Calculated properties

compound; symmetry; case; method; remark; result
gaseous TiCp(NH2)3; -; name: triamido(cyclopentadienyl)titanium; ωB97X-D3(BJ); -; "length of the shortest bond between central Ti and ligand C 2.339 angstrom; center-to-ligand d_max(Ti–C) 2.406 angstrom; Ti–N interatomic distance (central atom to ligand) 1.906 angstrom; smallest Cp(centroid)–Ti–N angle 111 °; largest Cp(centroid)–Ti–N angle 126 °; minimum N-Ti-N angle 97 °"
reaction Ru(tmm)(CO)3* → Ru(tmm)(CO)2* + CO* on Ru(0001) precovered with 1.9 tmm per nm²; -; 1.59 nm² cell, tmm: trimethylenemethane; harmonic transition-state theory on RPBE//rev-vdW-DF2; may be too fast, as any rise to the separated fragments isn't counted; "decadic logarithm of the forward rate coefficient in s⁻¹ at 200 °C 12.3; decadic logarithm of the forward rate coefficient in s⁻¹ at 300 °C 12.4; decadic logarithm of the forward rate coefficient in s⁻¹ at 400 °C 12.4; log10 of the reactive sticking probability at 300 °C, assuming no blocking by the layer -4.5"
N–Pb pair (neutral atoms, isolated); -; lowest electronic state found, relative to the separated-atom limit; scalar-relativistic Hartree-Fock; not checked against measurements; "pair potential V(r) at r = 0.5 Å 929.6 eV; pair potential V(r) at r = 0.6 Å 522.6 eV; pair potential V(r) at r = 0.7 Å 306.4 eV"
slab model of the orthorhombic Pca21 ZrO2 (111) surface (free-standing, 3 cation layers); -; spontaneous polarization along c, (1×2) supercell, 1 O²⁻/92 Å² shifted from the − face to the + face; r²SCAN+rVV10; not checked against measurements; "diagonal component of the surface stress tensor along the 7.17 Å cell edge (tension positive) 3.88 N/m; surface stress perpendicular to the 7.17 Å cell edge (tensile positive) 3.32 N/m; surface shear stress magnitude along the 7.17 Å cell vector 0.62 N/m"
aqueous conversion of [Mg(C2O4)(H2O)4] (octahedral, singlet, ligand bound by 2 carboxyl O) to [Mg(C2O4)(H2O)3] (trigonal bipyramidal, singlet, ligand bound by 2 carboxyl O); -; "balanced by liquid water; ligand, in any protonation state: oxalate"; ωB97M-V/SMD//B3LYP-D4 with no outer waters; not checked against measurements; ΔG⦵ at 25 °C 13.1 kJ/mol
otherwise clean Al0.25Ga0.75N(10-10); -; reaction CH3* + H* → CH4(g) (recombinative desorption) at two bonded surface atoms (Ga-CH3 and N-H), 1.29 nm² cell; transition-state theory on RPBE//r²SCAN+rVV10; "r2SCAN+rVV10 missed its lab check on barriers; one random arrangement of the alloy"; "log10[k(700 °C)/s⁻¹] 1.2; log10[k(900 °C)/s⁻¹] 3.2; log10[k(1100 °C)/s⁻¹] 4.6"
rearranged form of bare monoclinic HfO2(001); -; recoil ejection of O from the surface, kick 25° from the outward normal at a random open azimuth to the O atom, which has 2 O-Hf bonds to the surface and is outermost, 1.06 nm² cell at 0 K, one trajectory after a recoil of 10.83 eV; r²SCAN molecular dynamics; -; "instantaneous restoring force experienced by O at time 5.72 fs 5.82 eV/Å; instantaneous restoring force experienced by O at time 11.59 fs 5.78 eV/Å; instantaneous restoring force experienced by O at time 20.64 fs 2.15 eV/Å; instantaneous restoring force experienced by O at time 31.98 fs 1.38 eV/Å; instantaneous restoring force experienced by O at time 45.75 fs 0.67 eV/Å; instantaneous restoring force experienced by O at time 64.02 fs 0.26 eV/Å"
reduced-density amorphous InGaZnO4 (ρ = 5.24 g cm⁻³); -; O atom (neighbours Ga at 1.82 Å (which has 4 O), Zn at 1.98 Å (5 O), In at 2.08 Å (5 O)), pristine, quenched model 7; HSE06 ΔSCF on r²SCAN geometries; "not checked against measurements; a learned potential made the glass"; O 1s core-level shift (CLS) from the mean O binding energy in the pristine film -0.42 eV
Cl at the Σ13 (510)[001] symmetric tilt grain boundary in bcc Mo; -; one solute atom per 0.76 nm²; GGA-PBEsol; the same calculation in r2SCAN missed its lab check; minimum segregation energy over all sites, relative to a substitutional site in bulk Mo (negative if bound) -2.24 eV
indium-doped wurtzite GaN (16.7% of cation sites); -; stress-free, Ga40In8N48 SQS supercell, one configuration; HSE; not checked against measurements; longitudinal wave velocity along the c axis at constant electric displacement 7.65 km s⁻¹
gaseous Ti(O)H⁺; -; singlet, cation of: hydridooxotitanium; ωB97X-D3(BJ); -; "Ti partial atomic charge (Hirshfeld) 1.28 e; O partial atomic charge (Hirshfeld) -0.22 e; H partial atomic charge (Hirshfeld) -0.06 e"
β-Si3N4(0001) with 6.0 NH2 and 6.0 NH per nm²; -; band of the symmetric N-H stretch of weakly hydrogen-bonded NH2 bonded to Si (2 modes per cell) at the reacting site before the step N-H* + SiMe2(NMe2)2 → N-SiMe(NMe2)2* + CH4, 1.5 nm² cell; rev-vdW-DF2; not checked against measurements; IR intensity per cell with the field normal to the surface 0.0 km/mol
layered hexagonal Al0.75Sc0.25N doped with 16.7 cat% Y, held flat; -; in-plane lattice fixed to that of wurtzite (0001) at -2% biaxial strain, one Al28Sc12Y8N48 special quasirandom structure; HSE06 on r²SCAN+rVV10 geometries; this method missed its lab check; computed band-gap energy (counting any defect levels) 2.4 eV
gas-phase reaction MgMe2 + NH3 → MgMe(NH2) + CH4; -; -; CCSD(T)//PBE0-D3(BJ); not checked against measurements; heat of reaction at 298 K (ΔH, negative if exothermic) -78.1 kJ/mol
CH2C* → CH2* + C* on Al/Co-terminated CoAl(110); -; -; harmonic transition-state theory on RPBE//rev-vdW-DF2; a lower minimum than the products' lies just after the saddle; log10 of the reverse reaction rate per site in s⁻¹ at unit coverages and 300 °C 1.3
an isolated pair of neutral Mg and Zn atoms; -; lowest electronic state found, spin-unrestricted; scalar-relativistic r²SCAN; -; "expectation value of the total spin-squared operator S² at r = 0.5 Å 2.01; expectation value of the total spin-squared operator S² at r = 0.6 Å 2.01; expectation value of the total spin-squared operator S² at r = 0.7 Å 6.00; expectation value of the total spin-squared operator S² at r = 0.8 Å 2.38; expectation value of the total spin-squared operator S² at r = 0.9 Å 2.09; expectation value of the total spin-squared operator S² at r = 1 Å 2.04"
*CH2CCHCCH → *CHCCHCCH + *H on RuAl(100) (Al-terminated); -; -; rev-vdW-DF2; not checked against measurements; reaction energy relative to isolated adsorbed species, without coadsorbate interactions 0.13 eV
Ba3Ti2O7; Fmm2; -; DFT-LDA; "the same calculation in r2SCAN+rVV10 missed its lab check; functionals disagree over twofold along one direction; functionals disagree on how polar it is; the cell is polar, so this may be a frozen ferroelectric's response"; static k value (at 0 K) 178
dissociative ionization of gas-phase RuCl(CO)3 by electron impact to give Ru(CO)3⁺ + Cl + 2e⁻; -; -; PBE0-D3(BJ)//ωB97X-D3(BJ); not checked against measurements; 0 K thermochemical threshold energy 10.98 eV
reaction Ir(MeCp)(cod)* → Ir(MeCp)* + cod* on Ir(111); -; cod: 1,5-cyclooctadiene; RPBE//rev-vdW-DF2; this method puts whole depositions too far uphill; reaction energy relative to isolated adsorbed species, without coadsorbate interactions -1.24 eV
gas-phase dissociative electron attachment e⁻ + AlHEt2 → AlHEt⁻ + C2H5; -; -; B2GP-PLYP-D3(BJ)//ωB97X-D3(BJ); not checked against measurements; 0 K thermochemical threshold energy 2.29 eV
amorphous phase of In-Ga-Zn-O with 1:2:1 cation stoichiometry; -; "O atom (bonded to 1 In, 1 Ga and 2 Zn; 2.63 Å from the defect) at interstitial H (charge -1; as H on metal; nearest metals Zn at 1.6 Å, In at 2.2 Å, Ga at 2.2 Å, Ga at 3.3 Å and Zn at 3.6 Å)"; LAK on r²SCAN geometries; "such values missed their lab check; a learned potential made the glass; usually not the lowest form at this charge; includes a lasting rearrangement of the glass"; C_Q(¹⁷O) -2.87 MHz
Si dangling bond (back-bonded to two Ge and one O) near the HfO2/SiO2/Si0.75Ge0.25(001) interface with Si0.75Ge0.25 strained to Si; -; 0.4-Å depth in Si0.75Ge0.25 relative to interface 4, where the lower (001) face of Si0.75Ge0.25 meets SiO2; HSE; one site in one model; "M_tot (spin) for charge state +1 0.00 μB; shortest bond length of the Si atom, to O, charge state +1 1.594 angstrom; q_IAO(Si), charge state +1 0.87 e"
Si; Fd-3m; Hf on Si's site at the coherent twin boundary on (111), charge 0, relative to its site in the bulk; r²SCAN (VASP); "not checked against measurements; a lower structure may be missing"; "site energy ΔE in a hexagonal (ABA) stacking environment, 1.2 Å from the central plane of the planar defect -0.047 eV; site energy at 2.0 Å from the fault center (cubic stacking) -0.431 eV; site energy at 4.3 Å from the fault center (cubic stacking) 0.010 eV; site energy at 5.1 Å from the fault center (cubic stacking) 0.014 eV; site energy at 7.5 Å from the fault center (cubic stacking) 0.002 eV"